Simulation summary

Sc3Bi2S (Immm) was studied in DFT-PBEsol (remark: without LO-TO splitting), where its highest zone-center phonon equals 298 cm-1.
Within TPSS, Cs2MgPbTe4 (No. 121) is found to have a volume of 41.0 Å³/atom.
Within hybrid DFT (HSE06), Ru3HgSiGe (I4/mmm) is found to have a density of states within about 0.4 eV of the Fermi level of 0.389 states/eV per atom, a shear modulus (Hill average) of 78.46 GPa, a Young's modulus (Hill average) of 210.2 GPa, an elastic constant C11 of 347.4 GPa, an elastic constant C12 of 210.3 GPa and an elastic constant C13 of 134.4 GPa.
Within HSE06+D3, MgSnO3 (No. 11) is found to have a density of 4.658 g/cm³, a mean distance to the nearest neighbour of 1.962 Å, a lattice constant a of 5.701 Å, a lattice constant b of 3.235 Å, a lattice constant c of 7.778 Å and a β of the conventional cell of 108.3 °.
Within hybrid DFT (HSE06), Hg2PdCu3 (No. 164) is found to have a volume of 15.3 Å³/atom.
Within r2SCAN+rVV10, ScSe (No. 194) is found to have a density of states within about 0.4 eV of the Fermi level of 0.655 states/eV per atom.
Within PBEsol+D3, RbSbTe2 (No. 160) (remark: doubtful: it includes the strain energy of another functional's geometry) is found to have a formation energy of -0.49 eV/atom.
Within DFT (r2SCAN), Mg2C3 (Pnnm) (-1.2% biaxial strain in the (001) plane) is found to have a lowest optical phonon at the zone centre (negative if imaginary) of 108.3 cm⁻¹, a mean electronic relative permittivity of 5.160 and a long-wavelength refractive index (mean over directions) of 2.272.